Simulation summary

a monoclinic BiGaO3(0 0 1) slab (C2/m) (thickness t = 20.7 Å) was studied in DFT (PBEsol), where its IP equals 5.09 eV. Within HSE06@PBE, a rhombohedral zinc silicon nitride(11-20) slab (R3m) (thickness t = 7.6 Å) is found to have an IP of 6.48 eV.